DFT results

At the ωB97X-D3(BJ) level, the pre-reactive complex for the oxidative addition reaction RuCl₂(CO)₂ + H₂O → RuH(OH)Cl₂(CO)₂ in the gas phase (singlet) shows a O-H distance (bond that the reaction breaks) of 0.97 Å, a O-H Mayer bond order (bond that the reaction breaks) of 0.94, a Ru-O distance (bond that the reaction forms) of 2.15 Å, a Ru-O Mayer bond order (bond that the reaction forms) of 0.32, a Ru-H distance (bond that the reaction forms) of 2.66 Å and a Ru-H Mayer bond order (bond that the reaction forms) of 0.00.